First-principles data

Within SevenNet-0+D3(BJ) (machine-learned potential), InGaS₂Se (space group Cmc2₁) is found to have a volume of 23.2 Å³ per atom. Within PET-OMat-S (machine-learned potential), TaCuGe₂ (space group P4/nmm) is found to have a volume of 15.5 Å³ per atom. Cu₃O (space group P6₃22) (in the Cu₃N lattice) was studied in LDA, where its density of states within about 0.2 eV of the Fermi level equals 0.179 states/eV per atom. Within HSE06, Mo₃C₂ (space group C2/m) is found to have a density of states within about 0.2 eV of the Fermi level of 0.429 states/eV per atom. Within PBEsol, CdAlPSe (space group R3m) is found to have a hole mass (harmonic mean over directions) of 0.282 m_e, a shear modulus (Hill average) of 28.40 GPa, a Young's modulus (Hill average) of 74.76 GPa, an elastic constant C11 of 107.6 GPa and an elastic constant C12 of 45.08 GPa. SrGaAs (space group P3m1) was studied in r2SCAN, where its volume equals 26.0 Å³ per atom. Within LDA, Ta₂WTi (space group F-43m) is found to have a density of states within about 0.2 eV of the Fermi level of 1.356 states/eV per atom and a mean Fermi velocity of 5.043 10⁵ m/s. Within SevenNet-l3i5+D3(BJ) (machine-learned potential), Ba₂Al₂Se₅ (space group P-3m1) is found to have a bulk modulus of 44 GPa. HfTiCSb (space group P6₃mc) was studied in r2SCAN, where its volume equals 16.1 Å³ per atom. Mg2Cu3As (space group R-3m) was studied in r²SCAN+D3(BJ)-ATM, where its volume equals 14.6 Å³ per atom. NbZrTa₂Si₂ (space group Fmm2) was studied in PBEsol+DMFT, where its theoretical band gap equals 0.00 eV. Within r2SCAN, RbIBr (space group C2/m) is found to have a formation energy of -1.47 eV per atom. Within PBEsol, Ti₃W₃Au₂ (space group R32) (remark: doubtful) is found to have a resistivity at 300 K of 148.8 μΩ cm. Within SevenNet-l3i5+D3(BJ) (machine-learned potential), MgAg₂SnSe₄ (space group I-42m) (biaxially strained by +0.5% in the (100) plane) is found to have an energy relative to the unstrained cell of 0.111 meV/atom and a mean in-plane stress, positive in tension of 0.135 GPa. MoBiAs (space group C2/m) was studied in PBEsol, where its volume equals 22.0 Å³ per atom. Ca₄CdAs (space group P4/mmm) was studied in r²SCAN+D3(BJ), where its density of states within about 0.2 eV of the Fermi level equals 0.414 states/eV per atom.